First-principles data

PET-MAD-S 1.6 (machine-learned potential) gives lithium bismuth hydride (LiBiH6) (space group R-3) a c44 of 16.64 GPa, a Hill-averaged Poisson ratio of -0.057, a polycrystalline longitudinal sound velocity of 2.303 km s⁻¹, a transverse sound velocity vt of the polycrystalline aggregate of 1.672 km s⁻¹ and a Debye temperature (elastic) of 240.3 K.
PBE+U gives strontium nickel manganese oxide (SrNiMn2O6) (space group C2/m) a net magnetic moment μ of 0.8 Bohr magnetons per atom.
PBE predicts that a 2D form of niobium tungsten oxide (NbW3O8) has a mean density of states in a window of roughly ±0.2 eV centred on EF of 0.112 states/eV per atom.
LDA gives ScY2InO6 (space group R3) an electron effective mass m* of 0.49 m₀.
rSCAN predicts that InS (space group P63mc) (remark: doubtful: it includes the strain energy of another functional's geometry) has a relative energy E_rel (reference: Pnnm structure) of 308.7 meV atom⁻¹.
r2SCAN+rVV10 gives MoReS4 (space group Cm) (remark: doubtful: it includes the strain energy of another functional's geometry) an E_f of -0.7 eV atom⁻¹.
revTPSS gives scandium indium gallium oxide (ScIn2GaO6) (space group R3) a calculated VBM–CBM gap of 2.3 eV.
PET-OMat-S (machine-learned potential) gives ordered Zn0.25Cd0.75Se (space group P-43m) an atomic volume of 28 Å^3/atom.